Calculated properties

AlInGa2As4 (space group Pm)
functional: PBE
remark: doubtful: it includes the strain energy of another functional's geometry
energy of mixing from InGaAs2 and AlGaAs2 in the R3m structure: 5.053 meV/atom

monoclinic aluminum indium gallium arsenide (AlIn2Ga3As6) (space group Cm)
functional: r2SCAN+D3(BJ)
remark: doubtful: it includes the strain energy of another functional's geometry
energy of mixing from InGaAs2 and AlGaAs2 in the R3m structure: -2.777 meV/atom